ferroelectric Pca2_1 Hf₀.₅Zr₀.₅O₂(001) film sandwiched between W(110) electrodes under short-circuit conditions, 8 cation layers thick, ordered alloy, bcc W strained to match the film, abrupt interfaces, single domain, polarization relative to cubic fluorite, 1/2 extra N per outermost cation at the top interface, P pointing away from that interface by r2SCAN+rVV10 (remark: not checked against measurements) → polarisation perpendicular to the film for its central atomic structure at E = 0, relative to Fm-3m fluorite 57.1 μC/cm2, D-field in the middle of the film 57.4 μC/cm2, ε_zz at the film center (relative to bulk at the same in-plane lattice) -0.2 %, average out-of-plane polar off-centering of cations relative to anions in the bulk 0.29 Å
wurtzite-phase ZnO(0001) layer between two gold (111) contacts held at the same potential, idealized single-domain stack with sharp interfaces, film of 8 cation planes, its in-plane lattice imposed on cubic close-packed Au by r2SCAN+rVV10 (remark: not checked against measurements; an electrode reconstructed; carriers spilled into the film in r2SCAN+rVV10, so barriers and fields reflect a pinned band edge, not the interface) → out-of-plane polarization P_z of the film's central structure, evaluated at zero field with the nonpolar layered hexagonal phase as the reference 83.1 μC/cm2, D-field in the middle of the film 81.7 μC/cm2
a shorted capacitor of tetragonal (P4mm) PbTiO3 (001) between Co-ended CoAl(001) electrodes, 17 cation planes thick, ending in TiO2, CsCl-type CoAl strained to fit the film, abrupt single-domain model by r2SCAN+rVV10 (remark: not checked against measurements; carriers spilled into the film in r2SCAN+rVV10, so barriers and fields reflect a pinned band edge, not the interface) → out-of-plane zero-field polarization of the structure at the film center 74.3 μC/cm2, D-field in the middle of the film 72.0 μC/cm2
ferroelectric Pca2_1 Hf₀.₅Zr₀.₅O₂(001) film sandwiched between Mo(110) electrodes under short-circuit conditions, 8 cation planes thick, ordered alloy, bcc Mo strained to fit the film, abrupt single-domain model, polarization counted from cubic fluorite, with 1 O added for each outermost cation at its top interface, polarized toward the top interface by r2SCAN+rVV10 (remark: not checked against measurements) → polarisation perpendicular to the film for its central atomic structure at E = 0, relative to Fm-3m fluorite 54.1 μC/cm2, D-field in the middle of the film 54.1 μC/cm2, ε_zz at the film center (relative to bulk at the same in-plane lattice) 0.0 %, average out-of-plane polar off-centering of cations relative to anions in the bulk 0.29 Å
a shorted capacitor of polar (Pca21) Hf0.5Zr0.5O2 (111) between Ru(0001) electrodes, 6 cation planes thick, ordered alloy, hcp Ru strained to fit the film, abrupt single-domain model, polarization counted from cubic fluorite, with 1/4 O removed for each outermost cation at its top interface, polarized away from the top interface by r2SCAN+rVV10 (remark: not checked against measurements) → polarisation perpendicular to the film for its central atomic structure at E = 0, relative to Fm-3m fluorite 35.4 μC/cm2, D-field in the middle of the film 36.6 μC/cm2, ε_zz at the film center (relative to bulk at the same in-plane lattice) -0.1 %, average out-of-plane polar off-centering of cations relative to anions in the bulk 0.17 Å
(001)-oriented SrRuO₃/P4mm-BaTiO₃/SrRuO₃ heterostructure with SrO-terminated electrodes under short-circuit boundary conditions, 17 cation planes thick, ending in TiO2, cubic perovskite SrRuO3 strained to fit the film, abrupt single-domain model, with Zr in place of all the outermost cations at its top interface, polarized toward the top interface by r2SCAN+rVV10 (remark: not checked against measurements) → out-of-plane zero-field polarization of the structure at the film center 28.4 μC/cm2, D-field in the middle of the film 27.5 μC/cm2, ε_zz at the film center (relative to bulk at the same in-plane lattice) -0.5 %, average out-of-plane polar off-centering of cations relative to anions in the bulk 0.14 Å
tetragonal PbTiO₃(001) thin film (space group P4mm) with platinum (001) top and bottom electrodes shorted together, 13 cation planes thick, ending in PbO, fcc Pt strained to fit the film, abrupt single-domain model by r2SCAN+rVV10 (remark: not checked against measurements) → out-of-plane zero-field polarization of the structure at the film center 87.9 μC/cm2, D-field in the middle of the film 87.1 μC/cm2, ε_zz at the film center (relative to bulk at the same in-plane lattice) -0.3 %, average out-of-plane polar off-centering of cations relative to anions in the bulk 0.41 Å
tetragonal BaTiO₃(001) thin film (space group P4mm) with vanadium (001) top and bottom electrodes shorted together, 17 cation planes thick, ending in BaO, bcc V strained to fit the film, abrupt single-domain model, polarity named as it started by r2SCAN+rVV10 (remark: not checked against measurements; the electrode is strained by up to 5.9%; the film lost most of its polarization as it relaxed; carriers spilled into the film in r2SCAN+rVV10, so barriers and fields reflect a pinned band edge, not the interface) → out-of-plane zero-field polarization of the structure at the film center 5.6 μC/cm2